Computed values

We ran harmonic transition-state theory on rev-vdW-DF2 on Mo(110): N₂* → 2 N* (remark: this method missed its lab check on barriers) and found that its log10 of the rate constant of the forward reaction in s⁻¹ at 200 °C is 7.3, its log10 of the rate constant of the forward reaction in s⁻¹ at 300 °C is 8.4, its log10 of the rate constant of the forward reaction in s⁻¹ at 400 °C is 9.2, its log10(k_rev/s⁻¹) at 300 °C, per site at unit coverages is -8.9 and its log10 of the reaction probability per gas-surface collision at 300 °C is 0.0. When oxygen vacancy with incorporated hydrogen near the interface between amorphous Al₂O₃ and the amorphous SiO₂ beneath it (0.6 Å into the a-Al₂O₃ from interface 1) is calculated with HSE06 hybrid DFT (remark: one site in one model; includes a wider rearrangement of the stack; not checked against measurements), the hydrogen binding energy with respect to interstitial H 3.6 Å into amorphous SiO₂ (positive = bound), Fermi level in the middle of the amorphous Al₂O₃ band gap is 2.26 eV and the binding energy versus interstitial H 3.6 Å into amorphous SiO₂, positive if bound, n-type limit with EF at the a-Al₂O₃ CBM is 0.83 eV. We ran r2SCAN meta-GGA on an O atom (bonded to 1 In and 2 Ga; 2.99 Å from the defect) at interstitial H (charge -1; as H on metal; nearest metals Zn at 1.7 Å, In at 2.0 Å, In at 2.6 Å, Zn at 3.0 Å and Ga at 3.1 Å) in amorphous In-Ga-Zn oxide (In:Ga:Zn = 1:2:1) (remark: such values missed their lab check; a learned potential made the glass; usually not the lowest form at this charge) and found that its ¹⁷O quadrupolar coupling constant C_Q is 4.71 MHz and its asymmetry parameter η of the electric field gradient tensor is 0.66. We ran transition-state theory on rev-vdW-DF2//r2SCAN+rVV10 on tetrakis(tert-butoxo)hafnium adsorbed on a full inhibitor layer of acetylacetone (enol) (bound by Hacac → C5H7O2* + ½ H2; 2.5 per nm²) on clean Ru(0001) (at a gas pressure of 10 Pa, in a 1.57 nm² simulation cell) (remark: not checked against measurements; with estimated vibrations) and found that its log10 θeq of the intact molecule at 250 °C, neglecting reactions is -8.4. We ran PBE0-D3(BJ)//ωB97X-D3(BJ) on the electron-induced dipolar dissociation of gaseous RuOCl₄ into Cl⁻ and RuOCl₃⁺ (remark: not checked against measurements) and found that its thermodynamic threshold (T = 0 K) is 7.66 eV. We ran DFT (PBEsol) on wurtzite AlN with Zn on 8.33% of the cation sites and Ti on 8.33% of the cation sites ((0001) film at +1% biaxial strain, one quasi-random Al40Zn4Ti4N48 cell) (remark: not checked against measurements) and found that its piezoelectrically stiffened longitudinal sound velocity along the c axis is 9.45 km s⁻¹. When a single interstitial Al atom in a-SiO₂ (midgap Fermi level) is calculated with HSE06 on r2SCAN geometries (remark: not checked against measurements; a learned potential made the glass), the thermodynamically stable charge state is 1 e. When an In atom (bonded to 5 O at 2.04 to 2.19 Å) in amorphous In-Ga-Zn oxide (In:Ga:Zn = 2:1:1) (defect-free, quenched sample 5) is calculated with r2SCAN with semicore states (remark: such values missed their lab check, which had only other elements; a learned potential made the glass), the quadrupole coupling constant C_Q of ¹¹⁵In is 291 MHz. We ran r2SCAN+rVV10 on Ca adatom on a free-standing graphene monolayer with one missing C atom (as adsorbed, periodic sheet model with 71 atoms) and found that its vacuum level on the atom's side minus Fermi level is 2.95 eV. When the gas-phase reaction NbCl4(NCO) → NbCl4 + NCO is calculated with CCSD(T)//PBE0-D3(BJ) (remark: not checked against measurements), the bond dissociation enthalpy at 298 K is 305.0 kJ mol⁻¹. When the reaction Ru(tmm)(CO)3 → Ru(tmm)(CO)2* + CO (Ru(tmm)(CO)3 = tricarbonyl(trimethylenemethane)ruthenium) at a full inhibitor layer of (3-aminopropyl)triethoxysilane (bound by APTES + H* → SiC7H18NO2* + C2H6O; 1.4 per nm²) on amorphous SiO₂ with 4.1×10¹⁴ OH/cm² (in-plane cell area 1.45 nm²) is calculated with ωB97M-V//r2SCAN+rVV10 (remark: not checked against measurements; from a constrained structure, not a true saddle; one patch of a glass that a learned potential made; the slab has a lower form), the transition-state energy referenced to the reactants at infinite separation is 1.27 eV, the reaction barrier from the adsorbed state is 1.93 eV and the ΔETS = ETS(with inhibitor) − ETS(without inhibitor), best site on each surface is 0.43 eV. When a Zr_Hf center in m-HfO₂ (charge -1, spin 1/2, about C1 symmetry, nucleus: Hf with 7 O at 2.04 to 2.26 Å, 3.41 Å from the atom with the most spin) is calculated with HSE06 hybrid DFT (remark: hardly checked against measurements for such a metal; the orbital term is left out, and may be large; the isotropic part lacks core polarization), the ¹⁷⁷Hf principal hyperfine coupling constant (smallest in magnitude) is 6.55 MHz, the ¹⁷⁷Hf A-tensor eigenvalue of intermediate magnitude is 6.92 MHz and the ¹⁷⁷Hf principal hyperfine coupling constant (largest in magnitude) is 7.33 MHz. When the gas-phase dissociative electron attachment e⁻ + Htriaz → triaz + H⁻ (parent molecule: 1,3-diisopropyltriazene, triaz: the neutral radical of the 1,3-diisopropyltriazenido ligand) is calculated with r2SCAN-D4//ωB97X-D3(BJ) (remark: not checked against measurements), the thermodynamic threshold (T = 0 K) is 2.88 eV. We ran HSE06 on r2SCAN+rVV10 geometries on a free-standing (0001) film of 5 cation layers cut from layered hexagonal (P63/mmc) AlN (bare slab, Miller indices for a 3.3 × 3.3 × 4.1 Å cell) (remark: not checked against measurements) and found that its specific surface energy (mean of both faces) is 0.89 J m-2, its energy relative to bulk wurtzite (P63mc) is 434.7 meV per cation, its energy of the crystal that it was cut from relative to the bulk wurtzite (P63mc) phase is 227.8 meV per cation and its vacuum-level difference ΔE_vac between the two sides (absolute value) is 0.00 eV. We ran r2SCAN with half a core hole on an O atom (neighbours Ga at 1.82 Å (which has 4 O), Zn at 1.89 Å (3 O), In at 2.23 Å (6 O); 2.67 Å from the defect) at an O vacancy (charge 0; the missing O was bonded to 1 Ga and 2 Zn; nearest metals Zn at 1.5 Å, Ga at 1.7 Å, Zn at 1.9 Å, Zn at 3.2 Å and Zn at 3.5 Å) in melt-quenched amorphous InGaZnO₄ (quench rate 3 K/ps) (remark: such values missed their lab check; a learned potential made the glass) and found that its defect-induced shift of the same atom's O K-edge onset is -0.34 eV and its shift of the intensity-weighted mean energy of the O K-edge absorption vs. the same atom with the defect absent is -0.12 eV. When H₂S adsorbate on a fluorinated wurtzite-type ZnO(101̄0) slab, 11.9 F atoms/nm² (intact molecule, surface coverage 0.75 nm^-2) is calculated with ωB97M-V//r2SCAN+rVV10 (remark: not checked against measurements; the surface is metastable, as it has a lower form; a bond of the surface opens), the adsorption energy (negative if bound) is -0.77 eV. We ran LAK on tetragonal BaPtGe₃ (I4mm, tetragonal) (structure optimized with r2SCAN) and found that its Sharvin conductance per unit area through the (001) plane is 0.348 ×10¹⁵ S/m², its Sharvin conductance per unit area through the (100) plane is 0.441 ×10¹⁵ S/m², its Sharvin conductance per unit area through the (110) plane is 0.434 ×10¹⁵ S/m², its Sharvin conductance per unit area through the (101) plane is 0.435 ×10¹⁵ S/m² and its Sharvin conductance per unit area through the (111) plane is 0.431 ×10¹⁵ S/m². When Si-for-Ru substitution at the Σ5 (210)[001] symmetric tilt grain boundary in RuAl of CsCl type (most favorable segregation site, 1 solute per 1.19 nm²) is calculated with r2SCAN meta-GGA, the nearest Ru neighbor distance of the Si solute is 2.36 Å, the nearest Al neighbor distance of the Si solute is 2.58 Å, the Bader partial charge of the Si impurity atom is 0.33 e and the volume of the Voronoi polyhedron around the Si solute is 13.8 Å³. When an H atom (of a hydroxyl; nearest O at 1.008 and 1.57 Å; its O has Ga at 1.90 Å (which has 4 O), Zn at 2.06 Å (4 O), Zn at 2.24 Å (5 O)) at interstitial H (charge -1; as a hydroxyl; nearest metals Zn at 2.3 Å, Ga at 2.5 Å, Ga at 2.5 Å, Zn at 2.6 Å and Zn at 2.8 Å) in a-InGaZnO (In:Ga:Zn = 2:1:2) is calculated with HSE06 on r2SCAN geometries (remark: such values missed their lab check, which had only other elements; a learned potential made the glass; metals trap two of the electrons, and in HSE06 such forms are almost never as stable as charge +1), the nuclear quadrupole coupling constant C_Q of ²H is 0.174 MHz and the asymmetry parameter η of the electric field gradient tensor is 0.10. When La on the Hf sublattice at the 180° domain boundary on (110) in polar orthorhombic Hf₀.₅Zr₀.₅O₂ (Pca2_1, No. 29) (with the tetragonal pattern reversed and the polar layers in register, cations ordered in planes that alternate along c, charge -1, defect at (0.5, 0.5, 0) of the non-polar parent's cell, one defect per 74 Å² of wall) is calculated with HSE06 on r2SCAN+rVV10 geometries (remark: not checked against measurements; uncorrected for its images' field, which can attract the wall), the defect–wall interaction energy, with attraction counted as positive is 0.331 eV and the magnitude of ΔE between the domains on either side of the wall is 0.000 eV. When Mo on Al's site in Al7BN8 (Cm) (an ordered alloy, on the 4b site with 4 N neighbours at a mean 1.90 Å) is calculated with r2SCAN meta-GGA, the Bader charge of the Mo atom in charge state +3 is 2.31 e, the Bader charge of the Mo atom in charge state +2 is 2.07 e, the Bader charge of the Mo atom in charge state +1 is 1.81 e and the Bader charge of the Mo atom in charge state -2 is 0.62 e. We ran DD-r2SCAN on the V_Ga-Ge_Ga associate in wurtzite GaN (most favourable atomic arrangement for each defect charge) (remark: not checked against measurements) and found that its lowest eigenvalue of the elastic dipole tensor in charge state -2, with the Fermi level at the VBM (positive for lattice expansion) is 0.9 eV, its middle principal elastic dipole moment at charge -2, Fermi level at VBM (sign convention: positive expands the crystal) is 1.4 eV and its largest elastic dipole eigenvalue at charge -2, Fermi energy at the valence-band maximum (positive if the lattice expands) is 5.4 eV. When single Cr atom on freestanding pristine monolayer TaS₂ in the 1H phase (TS for passing through the sheet) is calculated with rev-vdW-DF2, the vertical distance from the sheet midplane is 0.31 Å, the QTAIM charge of Cr is 0.76 e, the m_Hirshfeld(Cr) is 0.92 μ_B, the total magnetisation is 1.14 μ_B, the shortest chromium–sulfur distance is 2.21 Å and the shortest chromium–tantalum distance is 2.43 Å. When a La_Si center in 3C-SiC is calculated with r2SCAN with HSE06 band edges (remark: such peaks were too low in GaN; this method missed its lab check on levels), the peak photon energy emitted if hole capture by the -1 charge state is radiative is 1.09 eV.